Computed values

Compound	Space group	Case	Functional	Remark	Surface energy [J/m^2]
MgZrCl6	P-31c	(0001) surface	r2SCAN+rVV10	-	0.09
orthorhombic Mg$_{3}$O$_{8}$V$_{2}$	Cmce, orthorhombic	(120) facet	r2SCAN+rVV10	-	1.32
hexagonal N$_{8}$Si$_{3}$Ta$_{4}$	P6$_{3}$/mmc, hexagonal	(11$\bar{2}$3) facet	r²SCAN	may be polar	1.73
Li3Al5Te8	P1	(101) surface	r2SCAN+rVV10	may be polar	0.50
CsAgCdS2	Cccm	(010) surface	r2SCAN+rVV10	may be polar	0.90
orthorhombic Be$_{2}$GaGeN$_{5}$Si	C222, orthorhombic	(101) facet	r²SCAN	-	2.34
rhombohedral GaN$_{4}$Zr$_{4}$	R3m, rhombohedral	(01$\bar{1}$5) facet	r²SCAN	-	1.76
Ac2NTe	P4/nmm	(100) surface	PBEsol	-	0.59